First-principles data

compound, symmetry, case, functional, result
cubic molybdenum (Mo), "Im-3m, #229", "adsorbed H* on the (110) facet, unreconstructed, with the step along [1-11], on the vicinal (5 4 -1) surface with terraces 11.5 Å wide, one H per 8.1 Å of step, with H in the terrace's middle, bonded to 2 Mo of the terrace", GGA-PBEsol, height h above the ideal (unrelaxed) terrace 0.99 Å; d_min(H-Mo) 1.92 Å
cubic copper (Cu), "Fm-3m, #225", "adsorbed H* on the (111) facet, unreconstructed, with the B step (close-packed, with a triangular microfacet), on the vicinal (332) surface with terraces 11.7 Å wide, one H per 7.6 Å of step, with H in the terrace's middle, in an hcp hollow, bonded to 3 Cu of the terrace", GGA-PBEsol, height h above the ideal (unrelaxed) terrace 0.93 Å; d_min(H-Cu) 1.72 Å
Ru, P63/mmc, "adsorbed atomic H on the (0001) surface, unreconstructed, with the B step (close-packed, with a triangular microfacet), on the vicinal (01-19) surface with terraces 10.5 Å wide on average, between A and B steps in turn, one H per 8.1 Å of step, with H in the terrace's middle, in an hcp hollow, bonded to 3 Ru of the terrace", GGA-PBEsol, height h above the ideal (unrelaxed) terrace 1.02 Å; d_min(H-Ru) 1.88 Å
cubic nickel (Ni), "Fm-3m, #225", "adsorbed S* on the (111) facet, unreconstructed, with the A step (close-packed, with a square microfacet), on the vicinal (557) surface with terraces 12.0 Å wide, one S per 7.3 Å of step, with S in the terrace's middle, in an hcp hollow, bonded to 3 Ni of the terrace", GGA-PBEsol, height h above the ideal (unrelaxed) terrace 1.56 Å; d_min(S-Ni) 2.11 Å
cubic metallic silver (Ag), "Fm-3m, #225", "adsorbed S* on the (111) facet, unreconstructed, with the B step (close-packed, with a triangular microfacet), on the vicinal (332) surface with terraces 13.2 Å wide, one S per 8.6 Å of step, with S in the terrace's middle, in an fcc hollow, bonded to 3 Ag of the terrace", GGA-PBEsol, height h above the ideal (unrelaxed) terrace 1.64 Å; d_min(S-Ag) 2.40 Å
Pt, Fm-3m, "adsorbed atomic S on the (111) surface, unreconstructed, with the B step (close-packed, with a triangular microfacet), on the vicinal (332) surface with terraces 12.8 Å wide, one S per 8.3 Å of step, with S in the terrace's middle, in an fcc hollow, bonded to 3 Pt of the terrace", GGA-PBEsol, height h above the ideal (unrelaxed) terrace 1.56 Å; d_min(S-Pt) 2.25 Å